Calculated properties

amorphous SiO2 with 4.1 OH per nm², reaction [CH3O3S]* + MoCl5 → Cl* + [CH3O3S]MoCl4 at a full inhibitor layer of methanesulfonic acid (bound by MeSO3H + OH* → CH3SO3* + H2O; 3.4 per nm²), less one molecule per cell,, 1.45 nm² cell, gas at 10 Pa | transition-state theory on r2SCAN+rVV10 (remark: not checked against measurements; a higher saddle may lie on the way; from a constrained structure, not a true saddle; one patch of a glass that a learned potential made; the slab has a lower form; with estimated vibrations) | log10 of the site-normalised net rate (s⁻¹) at 250 °C, parallel reactions not considered: -5.4 | log10 of the site-normalised net rate (s⁻¹) at 400 °C, parallel reactions not considered: -4.5 | log10 of the site-normalised net rate (s⁻¹) at 550 °C, parallel reactions not considered: -3.8